Al4As3Sb (P3m1); GGA-PBEsol; formation energy from the elements: -0.32 eV per atom
PdAuGaSb (P3m1, #156); r²SCAN; formation energy from the elements: -0.29 eV per atom
ordered CdSe0.75S0.25 (P-43m, #215); GGA-PBEsol; formation energy from the elements: -0.57 eV per atom
BP (P6_3/mmc, #194); PET-OMat-S (machine-learned potential); formation energy from the elements: 0.81 eV per atom [experiment: BP (cubic, F-43m): formation enthalpy = -115.5 kJ/mol, or -0.5985 eV/atom (298 K)]
TaN (P63/mmc); PET-OMAD-S (machine-learned potential); formation energy from the elements: -1.28 eV per atom [experiment: TaN (hexagonal): formation enthalpy = -251 kJ/mol (298 K)]
GaB3P4 (P-43m, #215); PET-MAD-S 1.6 (machine-learned potential); formation energy from the elements: -0.30 eV per atom
ZrSiC2 (P3m1, #156); r²SCAN; formation energy from the elements: -0.14 eV per atom
WSiN2 (P3m1, #156); GGA-PBE (remark: doubtful: it includes the strain energy of another functional's geometry); formation energy from the elements: -0.69 eV per atom